| formula | method | ideal work of separation (W_sep) [J m⁻²] | shortest distance across the interface [Å] | CPD [eV] |
|---|---|---|---|---|
| Li(111) grown on YH2(111) | r²SCAN+rVV10 | 0.898 | 1.78 | -0.0128 |